crystal	case	method	remark	ΔE_rxn of O vacancy filling (½Cl2 reference, charge 0 → +1, E_F = E_C, negative when favored) [eV]	ΔE_rxn of O vacancy filling (½Cl2 reference, charge +2 → +1, E_F = E_C, negative when favored) [eV]
Cl occupying the oxygen site in underdense a-InGaZnO4 (ρ = 4.75 g cm⁻³)	parent site O, CN = 3: Ga (1.82 Å), In (2.06 Å), In (2.11 Å)	r²SCAN	a learned potential made the glass; not checked against measurements; one site in one model; a lower form of another sort isn't counted	-1.52	-1.72